aqueous [Ce(H2O)8]³⁺ (square antiprismatic, doublet) was studied in ωB97M-V/SMD//B3LYP-D4 with no outer waters, where its minimum cerium–water Wiberg bond index equals 0.30 and its largest Wiberg index between cerium and any aqua ligand equals 0.32.